Calculated properties

Q: What does PBEsol give for the band of the antisymmetric C-H stretch of CH3 bonded to C (6 modes per cell) at the reacting site after the step Si-H* + Hf(NEtMe)4 → Si-Hf(NEtMe)3* + HNEtMe on Si(111), with one H on each top Si atom (1.2 nm² cell) (remark: not checked against measurements; the product may have lower forms)?
A: The absolute IR intensity A per cell (E-field perpendicular to the surface) is 25 km/mol.

Q: What does PBEsol + Boltzmann transport with a constant mean free path give for hexagonal CaPt₂ [P6₃/mmc] (at the r2SCAN equilibrium geometry) (remark: the same calculation in r2SCAN missed its lab check; a component's sign depends on the scattering that is assumed)?
A: The weak-field ordinary Hall coefficient at 295 K with the magnetic field along the a axis is -5.43 ×10⁻¹⁰ m³/C, the low-field ordinary R_H (295 K, H ∥ c) is -2.37 ×10⁻¹⁰ m³/C and the direction-averaged initial slope dρ_H/dB of the ordinary Hall resistivity at 295 K (negative if electron-like) is -4.41 ×10⁻¹⁰ m³/C.

Q: What does HSE06 on r2SCAN geometries give for an In atom (bonded to 6 O; 3.50 Å from the defect) at interstitial H (charge +1; as a hydroxyl; nearest metals Zn at 2.3 Å, In at 2.6 Å, In at 2.7 Å, In at 2.9 Å and In at 2.9 Å) in a-InGaZnO (In:Ga:Zn = 2:1:1) (remark: such values missed their lab check, which had only other elements; a learned potential made the glass)?
A: The QCC C_Q for In-115 is 284 MHz.

Task: estimate the PBEsol result for tetragonal (P42/nmc) Hf₀.₅Zr₀.₅O₂ doped with 6.25 at.% Si (cation basis) (Hf₁₅Zr₁₅Si₂O₆₄ SQS supercell, one configuration, matched to the polar phase's (001) plane at -1% biaxial strain, own lowest-energy orientation) (remark: not checked against measurements; the tetragonal cell is distorted, and is tetragonal only on average).
Answer: one third of the trace of the optical dielectric tensor 5.20